{"formula": "SiMe3(NMe2) adsorbed on α-quartz SiO2(10-10) with 7.6 vicinal silanols per nm²", "case": "coverage 0.76 per nm², reacted: SiC5H16N (with H from the surface, unbound)", "xc": "HSE06-D3//r²SCAN+rVV10", "remark": "the same calculation in r2SCAN+rVV10 missed its lab check; other products may be lower", "reactive adsorption energy from the gas (negative if exothermic) [eV]": -1.00}
{"formula": "Cl2(ads) on bare β-phase Si3N4(0001)", "case": "coverage 0.67 per nm², reacted: split into 2 × Cl (on Si), 1 Cl-Cl bond opened", "xc": "r²SCAN+rVV10", "remark": "not checked against measurements; the surface is metastable, as it has a lower form; other products may be lower", "reactive adsorption energy from the gas (negative if exothermic) [eV]": -4.08}